{"formula": "alpha-yttrium dicarbide", "case": "[100]–[001] shear strain: +3.6%", "xc": "DFT-LDA", "DOS near EF (about ±0.2 eV) [states/eV per atom]": 0.260, "mean Fermi velocity ⟨vF⟩ [10⁵ m/s]": 9.204}
{"formula": "Si2GeSn", "sg": "Pmm2", "case": "+1.5% biaxial strain in the (001) plane", "xc": "r2SCAN meta-GGA", "remark": "without LO-TO splitting", "highest optical phonon frequency at Γ [1/cm]": 436}
{"formula": "C14H12N2S4", "sg": "P-1", "case": "P = 2 GPa", "xc": "HSE06+D3", "computed Eg^dir [eV]": 1.687, "hole effective mass (harmonic mean over directions) [m_0]": 3.653}
{"formula": "Co2AuSn4", "sg": "R-3m", "case": "P = 2.5 GPa", "xc": "DFT (PBEsol)", "DOS near EF (about ±0.2 eV) [states/eV per atom]": 0.489}